Within binary-encounter-Bethe (BEB) theory on Hartree-Fock orbitals with an ωB97M-V threshold, gaseous Rh(thd)(CO)2 (name: dicarbonyl(2,2,6,6-tetramethyl-3,5-heptanedionato)rhodium) (remark: not checked against measurements; Hartree-Fock's electronic state may differ from DFT's) is found to have an electron-impact total ionization cross section (TICS) at 70 eV of 37.9 Å², an electron-impact total ionization cross section (TICS) at 100 eV of 37.9 Å², an electron-impact total ionization cross section (TICS) at 200 eV of 31.3 Å², an electron-impact total ionization cross section (TICS) at 500 eV of 18.9 Å² and an electron-impact total ionization cross section (TICS) at 1000 eV of 11.6 Å².
Within r²SCAN+rVV10//rev-vdW-DF2, the reaction Al(iPr-amd)(CH3)* → Al(CH3)* + iPr-amd* on Al/Co-terminated CoAl(110) (iPr-amd: N,N'-diisopropylacetamidinate) (remark: this method puts whole depositions too far uphill; the slab's lower magnetic state isn't used) is found to have a reaction energy for separately adsorbed reactants and products of -0.29 eV.
molecular O2 trapped interstitially in an amorphous In/Ga/Zn oxide, In:Ga:Zn = 1:1:2 (mean over sites beside voids) was studied in HISS (remark: a learned potential made the glass; not checked against measurements, and a related check on crystals missed), where its (0/-2) thermodynamic transition level below the conduction band edge equals 0.96 eV, its (0/-1) thermodynamic transition level below the conduction band edge equals 0.99 eV and its (-1/-2) thermodynamic transition level below the conduction band edge equals 0.93 eV.
near-surface diffusion of atomic H into the Pd(111) slab (1.7 H atoms/nm², from its most stable site on the surface to that up to 2.15 Å deep, no tunneling) was studied in r²SCAN+rVV10 + harmonic transition-state theory on rescaled rev-vdW-DF2 geometries and vibrations, where its base-10 logarithm of the rate constant in s⁻¹ at 200 °C equals 8.5, its base-10 logarithm of the rate constant in s⁻¹ at 300 °C equals 9.3 and its base-10 logarithm of the rate constant in s⁻¹ at 400 °C equals 9.9.
Within PBEsol, h-BN-like GaN with 41.7% Gd substitution on the cation sublattice, layers constrained to be planar (stress-free, one quasi-random Ga28Gd20N48 cell) (remark: not checked against measurements) is found to have an energy relative to the wurtzite phase of 185.1 meV per formula unit.
F_O in a-InGaZnO4 (cooling rate 270 K/ps) (charge +1, as a fluoride ion, with F bonded to Zn at 2.07 Å, In at 2.22 Å, In at 2.27 Å) was studied in r²SCAN (remark: a learned potential made the glass), where its highest local vibrational mode frequency of the defect (harmonic, frozen host) equals 339 cm-1 and its q_Bader of that F equals -0.79 e.
The reaction OH* + aniline → NHPh* + H2O on hydroxylated m-HfO2(-111) (2.3 terminal OH/nm², 2.3 bridging OH/nm²) (1.31 nm² cell) was studied in ωB97M-V//r²SCAN+rVV10 (remark: r2SCAN+rVV10 missed its lab check on barriers; a lower path may exist; an unconfirmed saddle), where its energy barrier with respect to the adsorbed state equals 1.32 eV and its saddle-point energy relative to the isolated reactants equals -0.50 eV.
the gas-phase ion-pair formation e⁻ + nPrOH → CH3CH2CH2O⁺ (rearranged) + H⁻ + e⁻ (parent molecule: 1-propanol) was studied in r²SCAN-D4//ωB97X-D3(BJ) (remark: not checked against measurements), where its thermochemical threshold at 0 K equals 9.70 eV.
Within r²SCAN+rVV10, Pca2₁ ZrO2 with Ge on 12.5% of the cation sites, clustered on neighbouring sites (stress-free, Zr28Ge4O64 cell) (remark: not checked against measurements) is found to have a lattice parameter a of 5.310 Å, a cell length b of 5.004 Å and a c-axis lattice parameter of 5.047 Å.
an extra Na atom in densified amorphous SiO2 (charge +1, Fermi level at mid-gap, mean over cells' lowest sites) was studied in r²SCAN (remark: not checked against measurements; the glass is a bond-switching model), where its heat of solution relative to bulk Na equals -1.93 eV and its solution energy relative to a free Na atom equals -3.00 eV.
A N-site vacancy (V_{N}) in wurtzite aluminum nitride in P63mc, #186 (charge +2, spin 1/2, about C3v symmetry, nucleus: Al with 4 N at 1.88 to 1.89 Å, 3.14 Å from the atom with the most spin) was studied in HSE06 (remark: the isotropic part lacks core polarization), where its ²⁷Al isotropic hyperfine coupling constant equals 9.21 MHz and its b(²⁷Al) = (A_∥ − A_iso)/2 equals 0.38 MHz.
gaseous Ir(EtCp)(CO) (name: carbonyl(ethylcyclopentadienyl)iridium) was studied in ωB97X-D3(BJ) (remark: a ground state's spin is unsure), where its net Hirshfeld charge on the Ir atom equals 0.02 e, its Hirshfeld charge of the ethylcyclopentadienyl group equals 0.05 e, its Hirshfeld fragment charge of CO equals -0.08 e, its Hirshfeld atomic spin population of iridium equals 1.39, its Hirshfeld spin population on the ethylcyclopentadienyl ligand equals 0.40 and its Hirshfeld fragment spin population ρ_spin of the carbonyl ligand equals 0.21.
Within r²SCAN, Zn/Si co-substituted wurtzite GaN with cation-site fractions of 25% Zn and 25% Si (stress-free, one quasi-random Ga24Zn12Si12N48 cell) (remark: the same calculation in HSE06 missed its lab check) is found to have a computed energy band gap (counting any defect levels) of 1.75 eV.
A surface Ir atom (bonded to 9 Ir, and to C of the adsorbate; 0.1 Å above the adsorbate-free surface's top heavy atom) beside the adsorbed product of the step Me* → CH2* + H* (earlier: Me is adsorbed alone) on clean Ir(111) surface (coverage 0.98 per nm²) was studied in r²SCAN ΔSCF on r²SCAN+rVV10 geometries (remark: the product may have lower forms), where its Ir 4f7/2 core-level binding energy (CLBE, Fermi-level reference, aligned to one measured peak) equals 60.56 eV, its Ir 4f7/2 BE shift from the substrate signal equals -0.25 eV, its initial-state contribution to the Ir 4f7/2 core-level shift relative to the substrate peak equals -0.35 eV and its final-state contribution to the Ir 4f7/2 core-level shift relative to the substrate peak equals 0.10 eV.
Within r²SCAN+rVV10//rev-vdW-DF2, the dissociation of adsorbed SiH3CH3 into adsorbed SiH2CH3 and H on F-covered, Si-terminated tetragonal MoSi2(112) (14.5 F nm⁻²) (1.24 nm² cell) (remark: the same calculation in rev-vdW-DF2 missed its lab check on clean surfaces' barriers; the layer has a lower arrangement that the search missed; the surface itself rearranges; the layer rearranges into a higher form than its reference, and a lower one may exist; may include a further rebuilding of the surface) is found to have a transition-state energy relative to the gas-phase reactant of 0.50 eV.
Within rev-vdW-DF2//r²SCAN+rVV10, silver (100) surface, bare before adsorption, with 9.0 × 10¹⁴ Br atoms/cm² adsorbed (1.33 nm² cell) (remark: a rebuilt layer, which a real surface needn't reach; r2SCAN+rVV10 missed its lab check on level shifts) is found to have a work function Φ of 6.09 eV and a Δφ vs. the unmodified surface of 1.56 eV.
An Al atom (bonded to 2 C, and to 2 Ni of the surface) of intact adsorbed AlHMe2 on clean NiAl(110) slab (coverage 1.08 per nm²) was studied in r²SCAN+rVV10 (remark: partly dissociated, with a bond stretched by over 18%), where its d(Al–C) equals 1.98 Å, its smallest r(Al–Ni) to a substrate atom equals 2.52 Å, its d_max(Al–Ni) to the surface equals 2.55 Å and its vertical distance above the highest heavy atom of the adsorbate-free surface equals 2.0 Å.
V_O defect in amorphous In-Ga-Zn oxide, In/Ga/Zn = 1/3/6 (154-atom sample no. 1) was studied in HSE06 (relaxed in HSE06) + transition-state theory with r²SCAN prefactors (remark: a learned potential made the glass; not checked against measurements), where its log10 D_eff [cm²/s] (T = 100 °C, E_F = CBM, trapping at q = 0) equals -27.3, its log10 D_eff [cm²/s] (T = 200 °C, E_F = CBM, trapping at q = 0) equals -21.4, its log10 D_eff [cm²/s] (T = 300 °C, E_F = CBM, trapping at q = 0) equals -17.6 and its log10 D_eff [cm²/s] (T = 400 °C, E_F = CBM, trapping at q = 0) equals -15.0.
The etch step *AlCl2 + *Cl → AlCl3(g) (the Al is an adatom, and takes Cl from the terrace) on RuAl(110) with 6.0 Cl per nm² on its terrace (1.00 nm² cell) was studied in RPBE//r²SCAN+rVV10 (remark: not checked against measurements; its electronic state is in doubt; r2SCAN+rVV10's magnetism here may be an artefact), where its kinetic barrier equals 0.07 eV and its overall activation energy with desorption included, taken as the largest climb from any state to a later one equals 0.66 eV.
non-polar orthorhombic (Pbcn) HfO2 with Sc on 6.25% of the cation sites and F on 3.12% of the anion sites (stress-free, one quasi-random Hf30Sc2O62F2 cell) was studied in HSE06 on r²SCAN+rVV10 geometries (remark: not checked against measurements), where its shift of the highest occupied level from its position in the polar Pca2_1 phase, using anion alignment equals -0.38 eV and its CBO with respect to the polar Pca21 phase, aligned at the anions equals 0.04 eV.
the gas-phase dissociation InMe2(PH3)⁺ → InMe(PH3) + CH3⁺ was studied in ωB97M-V//ωB97X-D3(BJ) (remark: not checked against measurements), where its dissociation energy (T = 0 K) equals 5.69 eV.
An O atom (bonded to 1 In and 3 Zn at 1.92 to 2.09 Å) in amorphous In-Ga-Zn oxide (In:Ga:Zn = 5:1:6) (defect-free, quenched sample 3) was studied in HSE06 on r²SCAN geometries (remark: such values missed their lab check; a learned potential made the glass), where its C_Q (e²qQ/h) of ¹⁷O equals -2.38 MHz.
The reaction HCl(g) → HCl(surface, split or whole) on initially bare Si0.5Ge0.5(100), with buckled dimers (p(2×2)), after adsorbing 3.3 HCl per nm² (1.23 nm² cell) was studied in rev-vdW-DF2//r²SCAN+rVV10 (remark: r2SCAN+rVV10 missed its lab check on metals; one random arrangement of the alloy), where its mean ΔE_rxn from zero up to this coverage equals -2.19 eV and its incremental reaction energy, averaged from 1.6 per nm² up to this coverage equals -2.24 eV.
the surface step Si3H8* + F* ⟶ SiH3SiH2SiH2* + HF* on Mo5Si3(110) terminated by Si was studied in harmonic transition-state theory on rev-vdW-DF2 (remark: this method missed its lab check on barriers; a bond is so stretched that an adsorbate may be little more than its pieces; only an estimate, as no saddle converged; a reactant or product has no intact minimum), where its log₁₀(k_−1/s⁻¹), reverse step, per site with θ = 1 for each reacting adsorbate, T = 300 °C equals 12.2.
a slab model of the orthorhombic Pbcn Hf0.5Zr0.5O2 (100) surface (free-standing, 8 cation layers) (indexed on a 4.9 × 5.7 × 5.2 Å cell, Hf and Zr in alternate planes, bare) was studied in PBEsol on r²SCAN+rVV10 geometries (remark: not checked against measurements), where its E_surf (mean of both faces) equals 1.86 J/m², its excess energy over the monoclinic bulk crystal (space group P21/c) equals 576.1 meV per cation, its E(parent bulk) − E(monoclinic P21/c bulk) equals 146.2 meV per cation and its absolute difference in E_vac between the top and bottom surfaces equals 0.00 eV.
Within r²SCAN, one additional O atom incorporated in an amorphous Ru50Ta50 matrix (mean over cells, without zero-point energy) (remark: not checked against measurements; for H in metallic glasses such barriers are mostly above the measured ones; a learned potential made the glass) is found to have a permeability activation energy E_Φ per atom referenced to ³O2(g) of -1.71 eV and a diffusion energy barrier of 1.73 eV.
Within PBE0-D3(BJ), the gas-phase reaction ZrCl(NH2)3 → ZrCl(NH2)2 + NH2 is found to have a Zr-N bond distance to the departing ligand in the reactant complex of 2.025 Å, a total Wiberg-Mayer bond order to the dissociating ligand of 1.08, a relaxed bond stiffness (inverse compliance) of the bond being cleaved of 311 N/m, a net charge on the dissociating ligand in the undissociated reactant from Bader analysis of -0.58 e and an electronic dissociation energy to frozen fragments of 444 kJ mol⁻¹.
Within DD-RSH-CAM, Ti in an interstitial position (Ti_{i}) in MgO (magnesium oxide) in Fm-3m, #225 (remark: a lower state may be missing; less sure for a partly filled d or f shell; the host's gap may be too wide; this method missed its lab check) is found to have a (+3/+2) thermodynamic transition level above the valence band edge of 5.70 eV, a (+3/+2) thermodynamic transition level below the conduction band edge of 2.83 eV, a (+2/+1) thermodynamic transition level above the valence band edge of 6.34 eV, a (+2/+1) thermodynamic transition level below the conduction band edge of 2.19 eV, a (+1/0) thermodynamic transition level above the valence band edge of 7.81 eV and a (+1/0) thermodynamic transition level below the conduction band edge of 0.72 eV.
the GeH(GeH3)F–H + HF reaction in water (Ge–H cleavage, germanium cluster model) (3 further explicit waters, etchant at 1 mol/L, associative path) was studied in LC-ωPBE-D3(BJ)/SMD//B3LYP-D4 (remark: this method missed its lab check; the change with temperature is unreliable; ωB97M-V's barriers for Ge and SiGe are far above those from measured etch rates), where its decadic logarithm of the Eyring–Polanyi rate per bond in s⁻¹ at 80 °C with etchant at 1 mol dm⁻³ equals -7.8.
Within LDA, zinc blende AlN with Zr on 6.25% of the cation sites and compensating vacancies on 2.08% of the cation sites (stress-free, one quasi-random Al44Zr3N48 cell) (remark: not checked against measurements) is found to have a lattice parameter a of 4.382 Å.
Within transition-state theory on r²SCAN+rVV10, the reaction SiCl2(g) + H* → SiHCl2* (insertion in a surface bond) at a surface C atom on H-covered 4H-SiC(000-1) (0.98 nm² cell) (remark: not checked against measurements) is found to have a decadic logarithm of the rate per available site in 1/s, from the gas phase over the barrier, at 1 Torr and 1100 °C of -2.9, a decadic logarithm of the rate per available site in 1/s, from the gas phase over the barrier, at 1 Torr and 1350 °C of -2.0, a decadic logarithm of the rate per available site in 1/s, from the gas phase over the barrier, at 1 Torr and 1600 °C of -1.3 and a log10 of the surface reaction rate constant in s⁻¹, starting from the adsorbed state, at 1100 °C of 6.1.
the aqueous cleavage of the Si-O bond of Si(OH)2F-OSiH3 (a cluster model of SiO2) by OH⁻ (2 further explicit waters, etchant at 1 mol/L, associative path) was studied in DLPNO-CCSD(T)/CBS//B3LYP-D4 plus ωB97M-V/SMD solvation (remark: this method missed its lab check; the change with temperature is unreliable), where its decadic logarithm of the Eyring–Polanyi rate per bond in s⁻¹ at 80 °C with etchant at 1 mol dm⁻³ equals 3.4.